[r2SCAN+rVV10] Ba₄NSb₂ [I4/mmm, no. 139]: electric field gradient (EFG) V_zz at antimony nuclei = -4.87 ×10²¹ V/m², (V_xx − V_yy)/V_zz at the Sb site = 0.00, magnitude of e²qQ/h at the Sb site = 64.0 MHz, highest Sb NQR frequency = 19.2 MHz, electric field gradient (EFG) V_zz at nitrogen nuclei = -0.81 ×10²¹ V/m², (V_xx − V_yy)/V_zz at the N site = 0.00
[r2SCAN meta-GGA] Fe3GeC [C2/c]: ⟨V_Bader⟩(Fe) = 10.3 Å^3, ⟨V_Bader⟩(Ge) = 16.0 Å^3, ⟨V_Bader⟩(C) = 9.1 Å^3
[r2SCAN with spin–orbit coupling] BBiGa₂O₆ [C2/c, no. 15]: energy separation of the spin-split valence bands = 0.00 meV, coefficient α of the SOC-induced valence-band spin splitting = 0.00 eV Å, magnitude of the conduction-band spin splitting = 0.00 meV, linear spin-splitting coefficient of the conduction band = 0.00 eV Å
[r2SCAN with spin–orbit coupling] BiCs₃Se₆Y₂ [C2/m, no. 12]: energy separation of the spin-split valence bands = 0.00 meV, coefficient α of the SOC-induced valence-band spin splitting = 0.00 eV Å, magnitude of the conduction-band spin splitting = 0.00 meV, linear spin-splitting coefficient of the conduction band = 0.00 eV Å
[r2SCAN meta-GGA] BiMg₁₄Ni [P6̄m2, no. 187]: B_0 = 44 GPa
[r2SCAN meta-GGA] CaNiPd [Imma, no. 74]: ⟨V_Bader⟩(Ca) = 13.0 Å^3, ⟨V_Bader⟩(Ni) = 16.4 Å^3, ⟨V_Bader⟩(Pd) = 21.4 Å^3
[r2SCAN meta-GGA] Ca2Ti2SnO8 [C2/m]: average volume per atom = 12.9 A^3/atom
[r2SCAN+U] Fe₂O₄Y [C2/m, no. 12]: modulus of elasticity in shear = 61.6 GPa, elastic modulus = 164 GPa, ν = 0.33, theoretical density = 4.97 g/cm^3, hydrostatic bulk modulus = 159 GPa, A^U = 0.23
[r2SCAN meta-GGA] O₄Rb₂W [C2/m, no. 12]: formation energy per atom = -2.36 eV/atom
[r2SCAN meta-GGA] bromopyromorphite (BrO₁₂P₃Pb₅): rate of change of the band gap with pressure = -33.4 meV/GPa, calculated dE_g/d ln V = 1.89 eV, calculated V(∂E_g^dir/∂V) = 1.17 eV, hydrostatic bulk modulus = 56.7 GPa
[r2SCAN meta-GGA] Hf3NiIr2ZnAl2 [Amm2]: position of the reflectivity dip = 560 nm, reflectivity at the bottom of the spectral dip = 49 %
[r2SCAN meta-GGA] As₂LaNi₄ [R3̄m, no. 166]: ⟨V_Bader⟩(La) = 21.7 Å^3, ⟨V_Bader⟩(Ni) = 11.9 Å^3, ⟨V_Bader⟩(As) = 18.7 Å^3
[r2SCAN meta-GGA] Nb5B2As [I4/mcm]: electric field gradient (EFG) V_zz at boron nuclei = 0.67 ×10²¹ V/m², (V_xx − V_yy)/V_zz at the B site = 0.27, magnitude of e²qQ/h at the B site = 0.658 MHz, highest B NQR frequency = 0.333 MHz, electric field gradient (EFG) V_zz at arsenic nuclei = 6.13 ×10²¹ V/m², (V_xx − V_yy)/V_zz at the As site = 0.00
[r2SCAN meta-GGA] Ag₆CrF₁₂ [R3̄, no. 148]: silver 4d density of states at the Fermi energy per eV per silver atom = 0.52, chromium 3d density of states at the Fermi energy per eV per chromium atom = 0.52, fluorine 2p density of states at the Fermi energy per eV per fluorine atom = 0.13
[r2SCAN meta-GGA] CuIn₈ [I4/mmm, no. 139]: d_NN(In–In) = 3.08 Å, NN Cu–In separation = 3.14 Å
[r2SCAN+U] RaCo₂CmO₅ [P4/mmm, no. 123]: magnitude of the Co spin magnetic moment with spin-orbit coupling = 2.34 μB, abs(m_s) on Cm (SOC) = 6.16 μB